{"compound": "clean TiN(100) slab", "system": "C atom (bonded to 3 H and Si; one of 3 alike) of intact adsorbed SiHMe3, coverage 0.86 per nm²", "method": "r²SCAN+rVV10", "distance from C to its nearest bonded H neighbour [Å]": 1.09, "largest bonded C–H distance [Å]": 1.10, "r(C-Si) [Å]": 1.87, "height above the topmost non-hydrogen atom of the adsorbate-free surface [Å]": 3.0}
{"compound": "pristine amorphous InGaZnO4", "system": "reaction NH3 → NH2* + H* (dissociative adsorption), 1.16 nm² cell", "method": "r²SCAN+rVV10", "remark": "this method missed its lab check on barriers; one patch of a glass that a learned potential made", "intrinsic activation energy (adsorbed state to transition state) [eV]": 0.83, "ΔE‡ relative to separated reactants [eV]": -0.83, "backward energy barrier [eV]": 0.58}